## Al(C$_{2}$H$_{5}$)I$_{2}$ on the Al-terminated (001) surface of θ-phase CuAl$_{2}$
optB88-vdW//rev-vdW-DF2 results
remark: the same calculation in rev-vdW-DF2 missed its lab check
adsorption energy E$_{ads}$ (negative = bound): -2.10 eV
formation energy w.r.t. Al(s) + CH$_{4}$(g) + HI(g) + H$_{2}$(g): -2.86 eV

## atomic F adsorbed on bare anatase TiO2(001), coverage 0.78 per nm²
RPBE-D3//r2SCAN+rVV10 results
remark: not checked against measurements; the real surface's reconstruction is left out; a bond of the surface opens
adsorption energy (negative if bound): -2.84 eV
adsorption energy using one-half the total energy of free F$_{2}$ as the zero: -1.86 eV

## Si(nPr)(OMe)3 adsorbed on Si(100)-(2×1), with one OH and one H on each dimer, and every OH on the same side of the row, coverage 0.42 per nm², intact
ωB97M-V//r2SCAN+rVV10 results
remark: not checked against measurements
adsorption energy (negative if bound): -0.86 eV

## CO$_{2}$ adsorbed on the fluorinated m-ZrO$_{2}$($\bar{1}$11) surface with a surface F density of 18.0 nm⁻², coverage 0.75 per nm², intact
RPBE-D3//r2SCAN+rVV10 results
remark: not checked against measurements; the surface is metastable, as it has a lower form
adsorption energy (negative if bound): -0.05 eV

## thiophene adsorbed on bare Cu2O(111), coverage 0.81 per nm², intact
ωB97M-V//r2SCAN+rVV10 results
remark: not checked against measurements
adsorption energy (negative if bound): -1.43 eV

## HBr on an a-HfO$_{2}$ surface with an OH density of 6.7 nm⁻², coverage 0.84 per nm², intact
rev-vdW-DF2//r2SCAN+rVV10 results
remark: not checked against measurements; one small patch, and a learned potential made the glass; at best metastable, as a reacted form is lower in r2SCAN+rVV10
adsorption energy (negative if bound): -0.36 eV

## adsorbed CHF$_{3}$ on β-Ga$_{2}$O$_{3}$(010) after fluorination to 2.9 terminal plus 8.7 bridging F per nm², coverage 0.73 per nm², intact
RPBE-D3//r2SCAN+rVV10 results
remark: not checked against measurements; the surface is metastable, as it has a lower form
adsorption energy (negative if bound): -0.31 eV

## CH4 adsorbed on amorphous Al2O3 with 7.2 F per nm², coverage 0.90 per nm², intact
r2SCAN+rVV10 results
remark: not checked against measurements; one small patch, and a learned potential made the glass; the surface is metastable, as it has a lower form
adsorption energy (negative if bound): -0.28 eV

## BCl$_{3}$/bixbyite-In$_{2}$O$_{3}$(111) (clean surface), coverage 0.56 per nm², intact
ωB97M-V//r2SCAN+rVV10 results
remark: not checked against measurements; at best metastable, as a reacted form is lower in r2SCAN+rVV10
adsorption energy (negative if bound): -2.67 eV

## Ni(EtCp)2 adsorbed on Ni(111)
RPBE//rev-vdW-DF2 results
remark: the same calculation in rev-vdW-DF2 missed its lab check
adsorption energy E$_{ads}$ (negative = bound): 0.13 eV
energy of formation from Ni(s), CH$_{4}$(g) and H$_{2}$(g): 17.14 eV

## O3 adsorbed on Rh(111) precovered with 4.0 Cl per nm², 1.01 nm² cell
RPBE//rev-vdW-DF2 results
remark: the same calculation in rev-vdW-DF2 missed its lab check on clean surfaces; an adsorbed state may be short-lived; it may split as it lands
adsorption energy E$_{ads}$ (negative = bound): -1.45 eV

## atomic H adsorbed on β-Si3N4(0001) with 6.0 Cl and 6.0 NH per nm², coverage 0.67 per nm²
HSE06-D3//r2SCAN+rVV10 results
remark: not checked against measurements
adsorption energy (negative if bound): 0.01 eV
adsorption energy using one-half the total energy of free H$_{2}$ as the zero: 2.28 eV

## AlCl3 adsorbate on an AlN(10-10) slab whose top Al each carry one F and whose top N each carry one H, coverage 1.08 per nm², intact
HSE06-D3//r2SCAN+rVV10 results
remark: not checked against measurements; counts from the monomer, though the vapour can be largely dimers
adsorption energy (negative if bound): -1.47 eV

## H$_{2}$S on a distorted clean cubic TaN(100) surface, coverage 0.65 per nm², intact
r2SCAN+rVV10 results
remark: this method missed its lab check; the thin slab distorts; the surface is metastable, as it has a lower form; at best metastable, as a reacted form is lower in r2SCAN+rVV10
adsorption energy (negative if bound): -0.85 eV

## ZnEt2 adsorbed on amorphous Si2N2O with 1.7 NH2, 3.4 OH and 3.4 NH per nm², coverage 0.85 per nm², intact
HSE06-D3//r2SCAN+rVV10 results
remark: not checked against measurements; one small patch, and a learned potential made the glass; the surface is metastable, as it has a lower form
adsorption energy (negative if bound): -0.85 eV

## Sn(NMe2)4 adsorbed on Si0.5Ge0.5(100)-(2×1), with one Cl on each dimer atom, coverage 0.82 per nm², intact
HSE06-D3//r2SCAN+rVV10 results
remark: not checked against measurements; the gap nearly closes, so it's sensitive to the cell and method; one random arrangement of the alloy
adsorption energy (negative if bound): -0.63 eV